[PET-OMAD-S (machine-learned potential)] monoclinic TaNbP2 in Cm: B0 = 189 GPa
[DFT (PBEsol)] cubic GaB3P4 in P-43m: B0 = 139 GPa
[SevenNet-0 (machine-learned potential)] monoclinic TiSiN2O in Cm: B0 = 121 GPa
[MACE-MPA-0 (machine-learned potential)] triclinic CsKTl2O2 in P-1: B0 = 18 GPa
[PET-OMAD-S (machine-learned potential)] monoclinic In2Al3As4Sb in Cm: B0 = 58 GPa
[DFT (PBEsol)] cubic CsRbLiInCl6 in F-43m: B0 = 24 GPa
[PET-MAD-S 1.6 (machine-learned potential)] rhombohedral potassium lutetium tetrafluoride (KLuF4) in R-3m: B0 = 59 GPa
[PET-OMAD-S (machine-learned potential)] monoclinic Ga3AlN4 in Pm: B0 = 187 GPa
[r2SCAN meta-GGA] diamond cubic Si in Fd-3m: B0 = 98 GPa [experiment: bulk modulus 98 GPa (isothermal)]
[PET-OMAD-S (machine-learned potential)] rhombohedral Cd3ZnTeSe3 in R3m: B0 = 50 GPa
[PET-OMAD-S+D3(BJ) (machine-learned potential)] monoclinic AgAlSSe in Cc: B0 = 57 GPa
[DFT (PBEsol)] orthorhombic ThPd in Pnma: B0 = 112 GPa